| compound | case | theory | remark | O–N bond distance [Å] | maximum harmonic wavenumber ν̃_max of the defect atoms, host held fixed [1/cm] | AIM charge q(O) of that atom [e] | AIM charge q(N) of that atom [e] |
|---|---|---|---|---|---|---|---|
| nitrogen substituting for oxygen in amorphous indium gallium oxide with In:Ga = 1:5 | charge +1, as N bonded to an O, with O bonded to Ga at 1.95 Å, and N bonded to Ga at 1.92 Å, Ga at 1.93 Å, In at 2.36 Å | r2SCAN meta-GGA | a learned potential made the glass | 1.504 | 757 | -0.81 | -0.91 |